At the r2SCAN level, LaZnGa in P63mc shows a magnetic moment of 0.00 μB/atom. At the r2SCAN+rVV10 level, NbMo2Re in Immm, no. 71 shows a magnetic moment of 0.00 μB/atom. At the PBEsol level, MgHg2 in I4/mmm shows a magnetic moment of 0.00 μB/atom. According to r2SCAN, PbMg(CO3)2 in R32, no. 155 has a magnetic moment of 0.00 μB/atom.